crystal	space group	case	theory	remark	result
(10-14) facet of MgCl₂	-	ligand transfer Cl* + SiI(CH3)3 → I* + SiCl(CH3)3, which hands I to a top Mg atom (originally bonded to 5 Cl), 1.56 nm² cell	transition-state theory on rev-vdW-DF2//r2SCAN+rVV10	r2SCAN+rVV10 missed its lab check on barriers	log10 k (k in s⁻¹) at 150 °C, starting from the adsorbed state -1.0; log10 k (k in s⁻¹) at 250 °C, starting from the adsorbed state 1.6; log10 k (k in s⁻¹) at 350 °C, starting from the adsorbed state 3.3
CuAu-I ordered InGaAs2	P-4m2	Au migration by the interstitial mechanism, an ordered alloy, path: the lowest for long-range travel within one plane, charge +1	r2SCAN	not checked against measurements	barrier height for migration 0.49 eV
undercoordinated In with one dangling bond, two bonds to P and one to O near the interface of Al₂O₃-capped, In-terminated InP(001)	-	0.5 Å into the InP from interface 1, the upper cation-terminated (001) face of InP against Al2O3, total charge +1, reaction: In-H → bare In + H in a nearby bond	r2SCAN + harmonic transition-state theory	one path at one site in one model; the bonds that change differ from those named; only H's modes are counted; no tunnelling; not checked against measurements	KIE (kH/kD) of the reverse reaction at 125 °C 2.2; KIE (kH/kD) of the reverse reaction at 400 °C 1.7
IrCl(CO)₃ on NH/Ir(111) at a precoverage of 5.8 NH/nm²	-	1.03 nm² cell	rev-vdW-DF2	this method missed its lab check on clean surfaces; a bond is so stretched that an adsorbate may be little more than its pieces; the layer rearranges into a higher form than its reference, and a lower one may exist	binding energy to the surface (negative if bound) -2.83 eV
α-Al₂O₃	#167	defect pair of a substitutional Cl impurity at the O site and a substitutional F impurity at the O site, in its lowest form at each charge	DD-r2SCAN	not checked against measurements	relaxation volume of the defect with charge 0 18.2 Å³; strain derivative of the formation energy in charge state 0 under tensile biaxial strain in the (001) plane -586 meV/%; strain derivative of the defect formation energy for uniaxial stress along [100] (tensile strain positive), charge state 0, minimum over defect orientations -274 meV/%; highest slope of formation energy vs. tensile strain among defect orientations, uniaxial stress along [100], charge 0 -133 meV/%
gaseous FeI2(CO)2	-	name: dicarbonyldiiodoiron	binary-encounter-Bethe (BEB) theory on G0W0 levels//ωB97X-D3(BJ)	not checked against measurements; a ground state's spin is unsure	total electron-impact ionization cross section Q_ion(10 eV) 0.435 Å²; total electron-impact ionization cross section Q_ion(12 eV) 2.42 Å²; total electron-impact ionization cross section Q_ion(15 eV) 5.36 Å²; total electron-impact ionization cross section Q_ion(20 eV) 9.32 Å²; total electron-impact ionization cross section Q_ion(30 eV) 15.1 Å²; total electron-impact ionization cross section Q_ion(50 eV) 19.2 Å²
Si₂N₂O	-	O knock-on, sinoite structure, axes c < b < a, bonded to 2 Si, 200-atom cell at 0 K, kicked along [-0.15 1 0.99], 64° from pointing at a bonded neighbour, on a line that passes 0.7 Å from the O atom 3.3 Å ahead	r2SCAN molecular dynamics	-	greatest distance of the primary recoil atom from its original site for an initial kinetic energy of 11.9 eV 1.96 Å; greatest distance of the primary recoil atom from its original site for an initial kinetic energy of 14.3 eV 2.40 Å; greatest distance of the primary recoil atom from its original site for an initial kinetic energy of 15.7 eV 3.41 Å; greatest distance of the primary recoil atom from its original site for an initial kinetic energy of 17.2 eV 4.09 Å
F_O in amorphous In-Ga oxide (In:Ga = 1:1)	-	at an O site originally bonded to Ga at 1.83 Å, In at 2.09 Å, In at 2.10 Å	DD-PBE0	a learned potential made the glass; not checked against measurements; one site in one model; includes a lasting rearrangement of the glass	Fermi level, counted upwards from the conduction band minimum, at which the ion takes two electrons and parts into a neutral O vacancy and a distant ion (charge +1) 0.52 eV
cubic Y2O3	Ia-3	F on O's site next to Zr on Y's site, charge +1, spin 1/2, on the Y site with 6 O at a mean 2.28 Å, about C1 symmetry, nucleus: Zr with 5 O at 2.06 to 2.25 Å, part of the defect and with the most spin	r2SCAN on HSE06 geometries	hardly checked against measurements for such a metal; the orbital term is left out, and may be large; the isotropic part lacks core polarization; in a test radical the isotropic part was over 25% off the all-electron value	b(⁹¹Zr) (axial hf coupling, A∥ = a + 2b) -6.75 MHz
amorphous SiOCN containing 11 atomic percent hydrogen (modeled as Si₄₀O₄₀N₁₈C₁₀H₁₄)	-	reaction Si-N + H2S → Si-SH + H-N of one molecule with one Si-N bond, at one 1.75 Å bond picked for a low product, with the attacked Si bonded to 2 O and 2 N, and the leaving N to 3 Si at angles of 125° and 126° to the bond	transition-state theory on r2SCAN+rVV10	not checked against measurements; the glass is a bond-switching model; no tunnelling or back reaction	log10 of the pre-exponential factor in s⁻¹ at 900 °C, including the zero-point contribution 10.8
m-HfO₂	-	defect pair of a substitutional C impurity at the O site and a substitutional Sn impurity at the Hf site, on the O site with 3 Hf neighbours at a mean 2.08 Å, net spin 1 μB at charge +3 and 0 μB at charge +2	HISS	it has rearranged away from the named sites; one charge is never the lowest (negative U)	ΔQ (+3/+2) 2.58 amu^½ Å; maximum atomic displacement between charge states +3 and +2 0.28 Å
O vacancy near the interface of monoclinic-phase ZrO₂(001) on an amorphous SiO₂ layer	-	5.9 Å into the monoclinic ZrO2 from interface 2, at a site bonded to 3 Zr	HSE06	one site in one model; this method missed its lab check	vertical -1→-2 transition level above the VBM of monoclinic ZrO₂ 5.70 eV; E_rel (q: -1 → -2, after the vertical transition) 0.50 eV; vertical -2→-1 transition level above the VBM of monoclinic ZrO₂ 4.53 eV; E_rel (q: -2 → -1, after the vertical transition) 0.68 eV; ΔQ (-1/-2) 2.0 amu^½ Å
beta-Ga₂O₃	#12	defect pair of a substitutional Cl impurity at the O site and a substitutional N impurity at the O site, charge +1, spin 1/2, on the O site with 3 Ga at a mean 1.91 Å and the O site with 3 Ga at a mean 1.87 Å, about C1 symmetry, nucleus: Ga with 1 N at 1.93 Å, 4 O at 1.93 to 2.12 Å and 1 Cl at 2.41 Å, 1.93 Å from the atom with the most spin	PBEsol on HSE06 geometries	the isotropic part lacks core polarization	isotropic hf interaction constant a of ⁶⁹Ga -117 MHz; axial hyperfine coupling constant b of ⁶⁹Ga (with A∥ = a + 2b) 1.62 MHz
amorphous 4:1:1 indium-gallium-zinc oxide	-	Zn atom (bonded to 4 O at 1.93 to 1.99 Å), defect-free, quenched sample 7	r2SCAN with semicore states	such values missed their lab check; a learned potential made the glass; the sign means little, as η is near 1	zinc-67 quadrupolar coupling C_Q -16.1 MHz
*MoP(PF₃)₄ → *MoP(PF₃)₃ + *PF₃ on β-Mo₂N(001) (Mo/N-terminated)	-	-	rev-vdW-DF2	this method puts whole depositions too far uphill; a pose with a barely broken bond is lower	ΔE_rxn (species adsorbed separately) -1.20 eV
4H-SiC	-	defect pair of antisite C on the Si sublattice and a substitutional Sc impurity at the Si site, in its lowest form at each charge	DD-r2SCAN	not checked against measurements	relaxation volume of the defect with charge 0 4.4 Å³; strain derivative of the formation energy in charge state 0 under tensile biaxial strain in the (001) plane -223 meV/%; strain derivative of the defect formation energy for uniaxial stress along [100] (tensile strain positive), charge state 0, minimum over defect orientations -140 meV/%; highest slope of formation energy vs. tensile strain among defect orientations, uniaxial stress along [100], charge 0 13 meV/%
Al₄Sb₃As	#215	substitutional Cd impurity at the Al site, an ordered alloy	HSE06	-	Cd–As nearest-neighbour bond length for charge -1 2.64 Å; off-centre displacement of the Cd atom at charge -1 0.02 Å
tetragonal SrTiO₃	-	substitutional Os impurity at the Ti site, net spin 3 μB at charge +1 and 2 μB at charge 0	r2SCAN	depends on the cell's size; may include a distortion of the host itself; such barriers missed their lab check, and real ones can be far lower	electron capture barrier Eb (classical, CCD, initial charge state q = +1) 0.03 eV; Marcus electron-capture barrier, q = +1 0.03 eV; classical barrier to hole trapping by the defect in charge state 0, from configuration-coordinate curves 0.60 eV; nonradiative hole capture barrier in the Marcus approximation, charge state 0 before capture 0.67 eV
wurtzite GaN	P63mc	Be on Ga's site next to Be on Ga's site, charge -1, spin 1/2, about Cs symmetry, nucleus: Be with 4 N at 1.77 to 1.83 Å, part of the defect, 1.77 Å from the atom with the most spin	HSE06	-	⁹Be isotropic hyperfine interaction constant a 4.21 MHz; dipolar hyperfine coupling constant T of ⁹Be (A∥ = a_iso + 2T) -1.12 MHz; e²qQ/h (⁹Be) 0.25 MHz; Voronoi atomic spin population ρ -0.006 electrons; l = 0 projected spin population in the atom's PAW sphere -0.003 electrons; integrated p spin density inside the atomic PAW sphere -0.007 electrons
single S_N substitution 4.8 Å below the N-terminated (10-11) surface of ε-TaN	-	-	rev-vdW-DF2	this method missed its lab check on pure metals	substitution energy (S taken from gaseous H2S minus H2, N returned to gaseous NH3 minus 3/2 H2) 2.78 eV
interstitial Si in amorphous Ru₈₀P₂₀	-	relaxed from the largest voids, mean over sites	r2SCAN	a learned potential made the glass	QTAIM charge of Si at the saddle point of the hop with the smallest migration barrier 1.22 e; atoms-in-molecules (AIM) volume of Si at the saddle of the easiest diffusion jump 8.7 Å³; magnetic moment of Si at the easiest hop's saddle 0 μ_B; first-neighbor distance of Si at the saddle of the hop with the lowest activation energy 2.25 Å
vacant O site with 2 N occupying 2 adjacent O sites, near the amorphous SiO₂/amorphous InGaZnO₄ interface	-	3.3 Å into the amorphous InGaZnO4 from interface 1	HISS	one site in one model; a metastable level in HSE06; the glass itself may hold the carrier; includes a wider rearrangement of the stack; an unsure charge correction; the same calculation in HSE06 missed its lab check	(+5/+4) charge transition level above the a-InGaZnO₄ VBM 2.86 eV; (+4/+3) charge transition level above the a-InGaZnO₄ VBM 2.74 eV
diamond cubic Si	Fd-3m	Cl on Si's site, charge 0, spin 1/2, about C1 symmetry, nucleus: Si with 3 Si at 2.31 to 2.32 Å, with the most spin	HSE06	may be spin-contaminated; the isotropic part lacks core polarization	²⁹Si principal hyperfine coupling constant (smallest in magnitude) -163 MHz; intermediate-magnitude principal value of the ²⁹Si hyperfine tensor -164 MHz; largest-magnitude principal value of the ²⁹Si hyperfine tensor -336 MHz
cubic In₂O₃	-	defect pair of a substitutional C impurity at the O site and an interstitial H atom, net spin 1 μB at charge 0 and 0 μB at charge -1	DD-r2SCAN + one-dimensional multiphonon theory with HSE06 coupling	one charge is never the lowest (negative U); the carrier changes its orbital on the way; the host also self-traps holes; from an extrapolated curve; other routes probably dominate; such values missed their lab check badly, and real capture can be far faster	direct multiphonon hole capture cross-section at room temperature, charge state -1 5.6e-24 cm²
calcium at the Σ5 (310)[001] symmetric tilt grain boundary in bcc molybdenum	-	substituting for Mo 1.2 Å from the boundary plane, one solute atom per 0.78 nm²	r2SCAN	this method missed its lab check	E_seg relative to a substitutional site in bulk Mo (negative if bound) -0.68 eV
bare W(110)	-	C atom (bonded to H and 2 C, and to 2 W of the surface) of intact adsorbed Mo(C6H6)2, coverage 0.88 per nm²	RPBE ΔSCF on r2SCAN+rVV10 geometries	its lab check passed, but had no case like this; partly dissociated, with a bond stretched by over 18%	C 1s core-level binding energy relative to EF (calibrated against one experimental peak) 284.46 eV
reaction AlH(CH3)2* → Al(CH3)2* + H* on Al-terminated γ-TiAl(110) precovered with 7.3 I per nm²	-	1.37 nm² cell	rev-vdW-DF2	this method missed its lab check on clean surfaces' barriers; the layer has a lower arrangement that the search missed; the surface itself rearranges; counts from the reactant's rearranged layer; the search may have missed a lower arrangement of the layer; may include a further rebuilding of the surface; the barrier may be too low, as DFT didn't follow the whole path; any barrier to entering the layer is left out	ETS − E(gas-phase reactant) -0.68 eV
ZB GaAs	-	defect pair of the Ga vacancy and an interstitial H atom, in its lowest form at each charge	r2SCAN	-	minimum principal component of the elastic dipole tensor, charge state -2, Fermi level at the valence band maximum (positive for expansion) -5.0 eV; intermediate principal value of the force dipole tensor (elastic dipole, positive for dilation of the crystal) in the -2 charge state, EF at the valence band top -2.9 eV; largest eigenvalue of the defect force-dipole tensor at charge -2, with the Fermi level at the valence band edge (positive when the defect expands the lattice) -2.9 eV
reaction Co(acac)2(g) + 2 SiH4(g) → CoSi2(s) + 6/5 CH2CCCCH2(g) + 4 CO(g) + 43/5 H2(g)	-	acac: acetylacetonate	ωB97M(2) with measured sublimation enthalpies and rev-vdW-DF2's formation energy of the solid	the same calculation in ωB97M-V missed its lab check	reaction enthalpy at 298 K 7.47 eV
amorphous InZnO_x (In/Zn = 2/1)	-	In atom (with a share of the trapped electrons; neighbours O at 2.06, 2.14 and 2.16 Å; nearest metal Zn at 2.99 Å; 1.23 Å from the defect) at an O vacancy (charge 0; the missing O was bonded to 3 In and 1 Zn; nearest metals In at 1.2 Å, In at 2.2 Å, In at 2.4 Å, Zn at 2.6 Å and In at 3.6 Å)	r2SCAN	a learned potential made the glass; it may ionize in a larger cell	Δns in the atomic sphere relative to the same atom without the defect 0.18
BAs	#216	substitutional Au on the B site at the As-core 90° Shockley partial, Burgers vector 1/6⟨112⟩, line along ⟨110⟩, glide plane (111), core structure: glide set, with the double-period reconstruction, one defect per 13.5 Å of line	r2SCAN	not checked against measurements	bulk defect level (+1/0) above Ev 0.11 eV; bulk defect level (0/-1) above Ev 0.53 eV; bulk defect level (-1/-2) above Ev 1.12 eV
reaction Al(iPr-amd)I2* → AlI2* + iPr-amd* on Al/Cu-terminated η2-CuAl(001) (axes b < c < a)	-	iPr-amd: N,N'-diisopropylacetamidinate	rev-vdW-DF2	this method puts whole depositions too far uphill	ΔE_rxn (species adsorbed separately) -0.14 eV